DFT results

## Zr₂SnMo₃Se₁₂ (P312)
rev-vdW-DF2 results
remark: doubtful: the cell and its end members may not have kept one structure
energy of mixing from ZrSn2Se6 and ZrMo2Se6 in the P-31c structure: 51.21 meV/atom

## ZrSnMoSe6 (P-31c)
HSE06 results
remark: doubtful: it includes the strain energy of another functional's geometry
energy of mixing from ZrSn2Se6 and ZrMo2Se6 in the P-31c structure: 47.82 meV/atom